Simulation summary

YTiRuO6 (P21/c) | r2SCAN | lowest optical phonon frequency ω$_{opt}$(Γ): 86 cm^-1
copper(II) metavanadate (CuV$_{2}$O$_{6}$) (P-1, #2) | r2SCAN+U | lowest optical phonon frequency ω$_{opt}$(Γ): 106 cm^-1
Zn(OH)$_{2}$·H$_{2}$O (P31c, #159) | r2SCAN | lowest optical phonon frequency ω$_{opt}$(Γ): 46 cm^-1 | frequency of the highest optical mode at the Γ point (LO–TO splitting included): 3635 cm^-1 | mean polar phonon frequency: 114 cm^-1
Fe$_{5}$NbO$_{10}$ (P-1, #2) | r2SCAN+U | lowest optical phonon frequency ω$_{opt}$(Γ): 107 cm^-1